MoO2I2(ads) → MoOI2(ads) + O(ads) on Mo(110) at a H precoverage of 10.7 nm⁻², 1.12 nm² cell | harmonic transition-state theory on r2SCAN+rVV10//rev-vdW-DF2 (remark: the same calculation in rev-vdW-DF2 missed its lab check on clean surfaces' barriers; it may split as it lands; may be too fast, as any rise to the separated fragments isn't counted) | log10(kf/s⁻¹) at 200 °C: 10.6 | log10(kf/s⁻¹) at 300 °C: 11.0 | log10(kf/s⁻¹) at 400 °C: 11.3
the reaction CH2C(O)CHC(CH)O* + O* → CHC(O)CHC(CH)O* + OH* on Ir(100) | harmonic transition-state theory on optB88-vdW//rev-vdW-DF2 (remark: the same calculation in rev-vdW-DF2 missed its lab check on barriers) | log10 of the forward rate coefficient in s⁻¹ per surface site at 200 °C, for unit coverages of the reactants: 1.3 | log10 of the forward rate coefficient in s⁻¹ per surface site at 300 °C, for unit coverages of the reactants: 3.3 | log10 of the forward rate coefficient in s⁻¹ per surface site at 400 °C, for unit coverages of the reactants: 4.8 | log10(k_rev/s⁻¹) at 300 °C, per site at unit coverages: 2.5
reaction SiH3N(CH3)2* → SiH2N(CH3)2* + H* on Si-terminated IrSi(011) (axes b < a < c) precovered with 7.6 Si per nm², 1.57 nm² cell | harmonic transition-state theory on optB88-vdW//rev-vdW-DF2 (remark: the same calculation in rev-vdW-DF2 missed its lab check on clean surfaces' barriers; may be too fast, as any rise to the separated fragments isn't counted) | log10(kf/s⁻¹) at 200 °C: 8.7 | log10(kf/s⁻¹) at 300 °C: 9.3 | log10(kf/s⁻¹) at 400 °C: 9.7 | log₁₀ of the surface reaction probability per collision from the gas phase at 300 °C: -0.4
cleavage of the ring–SiI bond in cyclo[CH(SiI)CHCHCHCH]*, giving (Cp)* and SiI*, on the (131) face of the C54 phase of TiSi2 terminated by Si/Ti (axes a < b < c) | harmonic transition-state theory on optB88-vdW//rev-vdW-DF2 (remark: the same calculation in rev-vdW-DF2 missed its lab check on barriers) | log10(kf/s⁻¹) at 200 °C: 5.7 | log10(kf/s⁻¹) at 300 °C: 7.1 | log10(kf/s⁻¹) at 400 °C: 8.1 | log10(k_rev/s⁻¹) at 300 °C, per site at unit coverages: -5.5
cleavage of Al(CH3)2Cl* into Al(CH3)2* and Cl* on the (110) face of Al/Ni-terminated NiAl predosed with 1.2 iPr-amd per square nanometre, 1.64 nm² cell, iPr-amd: N,N'-diisopropylacetamidinate | harmonic transition-state theory on r2SCAN+rVV10//rev-vdW-DF2 (remark: the same calculation in rev-vdW-DF2 missed its lab check on clean surfaces' barriers; may be too fast, as any rise to the separated fragments isn't counted) | log10(kf/s⁻¹) at 200 °C: 9.1 | log10(kf/s⁻¹) at 300 °C: 9.8 | log10(kf/s⁻¹) at 400 °C: 10.2 | log10 of the reactive sticking probability at 300 °C, assuming no blocking by the layer: 0.0
reaction Al(EtCp)I* → Al(EtCp)* + I* on Al/Ir-terminated IrAl(110) | harmonic transition-state theory on RPBE//rev-vdW-DF2 (remark: an adsorbate's ring lies on the surface, and has nearly left its metal; the barrier may be far too high, as the path may not begin at the reactant's lowest pose; no saddle, as the path falls straight to the products) | log10(kf/s⁻¹) at 200 °C: 13.0 | log10(kf/s⁻¹) at 300 °C: 13.1 | log10(kf/s⁻¹) at 400 °C: 13.1
NiSi(010) surface step CH3NCHC(CH2)OH(ad) → CH3NCHC(CH2)O(ad) + H(ad) (Ni/Si-terminated, cell edges b < a < c) | harmonic transition-state theory on r2SCAN+rVV10//rev-vdW-DF2 (remark: the same calculation in rev-vdW-DF2 missed its lab check on barriers) | log10(kf/s⁻¹) at 200 °C: 11.4 | log10(kf/s⁻¹) at 300 °C: 11.8 | log10(kf/s⁻¹) at 400 °C: 12.0 | log10(k_rev/s⁻¹) at 300 °C, per site at unit coverages: 1.7 | log₁₀ of the surface reaction probability per collision from the gas phase at 300 °C: 0.0
SiIOCH3_ad → CH3O_ad + SiI_ad on ZrSi2(021) (Si-term., c < a < b) | harmonic transition-state theory on RPBE//rev-vdW-DF2 | log10(kf/s⁻¹) at 200 °C: 3.4 | log10(kf/s⁻¹) at 300 °C: 4.9 | log10(kf/s⁻¹) at 400 °C: 6.0 | log10(k_rev/s⁻¹) at 300 °C, per site at unit coverages: -1.0